DFT results

Within PET-OMat-S (machine-learned potential), stannite Ag2CoSnS4 (remark: not the ground state) is found to have a min. optical phonon freq. at Γ (imag. as negative) of 50.35 cm-1.
ordered Mg0.2Cd0.2Zn0.6S [R3m] (biaxially strained by -2% in the (0001) plane) was studied in PBEsol, where its min. optical phonon freq. at Γ (imag. as negative) equals 30.98 cm-1, its mean clamped-ion dielectric constant equals 5.734, its orientationally averaged refractive index in the long-wavelength limit equals 2.395 and its extraordinary minus ordinary refractive index equals 0.021.
YAgTiS4 [Imma] was studied in PET-OMAD-S+D3(BJ) (machine-learned potential), where its min. optical phonon freq. at Γ (imag. as negative) equals 33.27 cm-1.
Within PET-OMat-S (machine-learned potential), InAl5P6 [R3] is found to have a min. optical phonon freq. at Γ (imag. as negative) of 83.41 cm-1.
Within r2SCAN, TaMo5 [Cmmm] is found to have a min. optical phonon freq. at Γ (imag. as negative) of 160.7 cm-1.
NiSn [P213] was studied in HSE12s, where its min. optical phonon freq. at Γ (imag. as negative) equals 70.99 cm-1.
BeZnTe2 [I-42d] was studied in r2SCAN, where its min. optical phonon freq. at Γ (imag. as negative) equals 70.91 cm-1, its mean phonon thermal conductivity κph at a temperature of 300 K equals 15.71 W/mK, its lattice thermal conductivity perpendicular to the c axis at 300 K equals 15.80 W/mK, its c-axis lattice thermal conductivity at 300 K equals 15.51 W/mK and its κl,avg (300 K, no isotope scattering) equals 16.72 W/mK.
ordered Ba0.5Ca0.5O [P63/mmc] was studied in r2SCAN, where its min. optical phonon freq. at Γ (imag. as negative) equals 68.43 cm-1, its mean clamped-ion dielectric constant equals 3.973, its orientationally averaged refractive index in the long-wavelength limit equals 1.993 and its extraordinary minus ordinary refractive index equals 0.008.